Calculated properties

Compound; Case; Method; Remark; QCC C_Q for In-115 [MHz]
amorphous In-Ga-Zn oxide (In:Ga:Zn = 3:1:2); "In atom (bonded to 5 O; 2.79 Å from the defect) at interstitial H (charge -1; as H on metal; nearest metals In at 1.7 Å, Zn at 2.4 Å, Zn at 2.4 Å, Zn at 2.5 Å and In at 2.8 Å)"; HSE06 on r2SCAN geometries; "such values missed their lab check, which had only other elements; a learned potential made the glass; usually not the lowest form at this charge"; 227